| compound | space group | functional | density of electronic states g(E) within roughly 0.2 eV on either side of the Fermi level [states/eV per atom] |
|---|---|---|---|
| CaGaPt | P63/mmc | LDA (VWN) | 0.610 |